LiCuSi4P6 (Cm)
functional: DFT-r2SCAN
E_f: -0.32 eV atom⁻¹